When Ag3Sb (space group P-6m2) (+1% biaxial strain in the (0001) plane) is calculated with GGA-PBE (remark: doubtful), the N(E) within ~0.2 eV of EF is 0.354 states/eV per atom and the mean magnitude of the group velocity on the Fermi surface is 9.556 10⁵ m/s.
When ordered Hf₀.₂₅Zr₀.₂₅Ti₀.₅Si (space group Pmmm) (at 3 GPa) is calculated with DFT-LDA, the N(E) within ~0.2 eV of EF is 0.509 states/eV per atom.